{"formula": "the reactant complex of the gas-phase ligand exchange HfF4 + In(CH3)3 → Hf(CH3)F3 + In(CH3)2F", "case": "singlet", "xc": "ωB97X-D3(BJ)", "indium–fluorine distance for the bond that the reaction forms [angstrom]": 2.29, "In-F Mayer bond order (bond formed by the reaction)": 0.20}